Task: estimate the PBEsol result for CsRbSrTe2O8 (R3m).
Answer: E_form -1.6 eV atom⁻¹

Task: estimate the LDA result for MgTl2Se4 (R-3m) (remark: doubtful: it includes the strain energy of another functional's geometry).
Answer: E_form -0.4 eV atom⁻¹

Task: estimate the PBEsol result for MgGa2Se4 (magnesium gallium selenide) (P-42m).
Answer: E_form -0.7 eV atom⁻¹

Q: What does PBEsol give for Y4NS3 (I4/mmm)?
A: The E_form is -2.0 eV atom⁻¹.

Q: What does r2SCAN give for TaNbWMo (F-43m)?
A: The E_form is -0.1 eV atom⁻¹.

Q: What does r2SCAN+D3(BJ) give for V6PtIn (Pm-3)?
A: The E_form is -0.2 eV atom⁻¹.

Task: estimate the PET-OMat-S (machine-learned potential) result for MgNiP (P4/nmm).
Answer: E_form -0.6 eV atom⁻¹

Q: What does PBEsol give for CrAuSe4 (P2/m)?
A: The E_form is -0.3 eV atom⁻¹.

Q: What does PET-MAD-S 1.6 (machine-learned potential) give for Al2C (P6_3/mmc)?
A: The E_form is -0.1 eV atom⁻¹.

Task: estimate the r2SCAN+rVV10 result for HgZn3Se3Te (R3m).
Answer: E_form -0.6 eV atom⁻¹

Q: What does PBEsol give for Sr2Ni4Si3Ge (Amm2)?
A: The E_form is -0.6 eV atom⁻¹.

Task: estimate the PBEsol result for Sc2HfN3 (P-3m1).
Answer: E_form -2.1 eV atom⁻¹

Q: What does rev-vdW-DF2 give for BaSnS3 (C2/m)?
A: The E_form is -1.2 eV atom⁻¹.

Task: estimate the HSE06 result for SrTiPt2Ga (I-4m2).
Answer: E_form -0.9 eV atom⁻¹

Q: What does r2SCAN+D3(BJ)+SOC give for NbWGe2Si2 (C2/m)?
A: The E_form is -0.2 eV atom⁻¹.

Task: estimate the PBEsol result for BaTiNiAs2 (I-4m2).
Answer: E_form -0.9 eV atom⁻¹

Task: estimate the WC result for Zn6SSe2Te3 (P3m1) (remark: doubtful: it includes the strain energy of another functional's geometry).
Answer: E_form -0.4 eV atom⁻¹

Q: What does PET-OMat-S (machine-learned potential) give for MgSnAsSb (R3m)?
A: The E_form is -0.2 eV atom⁻¹.

Task: estimate the SevenNet-l3i5 (machine-learned potential) result for ZrNiAl-type LaPdSn.
Answer: E_form -0.9 eV atom⁻¹

Q: What does PBEsol give for Mg4AlSn (P4/mmm)?
A: The E_form is 0.0 eV atom⁻¹.

Q: What does r2SCAN+D3(BJ) give for MgAg2GeS4 (P-42m) (remark: doubtful: it includes the strain energy of another functional's geometry)?
A: The E_form is -0.7 eV atom⁻¹.

Q: What does GAM give for Ba2Pd2TeSe (C2/m)?
A: The E_form is -1.0 eV atom⁻¹.

Task: estimate the LDA result for Ti6HfSiC4 (P-6m2).
Answer: E_form -0.8 eV atom⁻¹

Task: estimate the HSE06 result for In5AlP5As (P3m1) (remark: doubtful: it includes the strain energy of another functional's geometry).
Answer: E_form -0.4 eV atom⁻¹

Q: What does PBEsol give for AlAu2Cu9 (P-3m1)?
A: The E_form is -0.1 eV atom⁻¹.

Q: What does LDA give for InGa3P3Bi (R3m) (remark: doubtful: it includes the strain energy of another functional's geometry)?
A: The E_form is -0.1 eV atom⁻¹.

Task: estimate the PET-MAD-S 1.6+D3(BJ) (machine-learned potential) result for Cu2In2SeSTe2 (C2).
Answer: E_form -0.4 eV atom⁻¹

Q: What does TM give for ZnAl2B6 (P6/mmm)?
A: The E_form is 0.0 eV atom⁻¹.

Q: What does PBEsol give for SrGaH5 (F-43m)?
A: The E_form is -0.2 eV atom⁻¹.

Q: What does PBEsol give for CdHgZnSe3 (Cm)?
A: The E_form is -0.5 eV atom⁻¹.

Task: estimate the PET-MAD-S 1.6 (machine-learned potential) result for ordered GaAs0.8Sb0.2 (I-4m2).
Answer: E_form -0.4 eV atom⁻¹

Q: What does r2SCAN+D3(BJ) give for Cs2NaAlH6 (Fm-3m)?
A: The E_form is -0.4 eV atom⁻¹.